Calculated properties

1. PdSn4 (space group Ccce), (110)-oriented surface, 8.6 Å thick: GGA-PBE work function 4.18 eV
2. ScAlGa6O12 (space group P1): SevenNet-0 (machine-learned potential) V/N 11.1 A^3/atom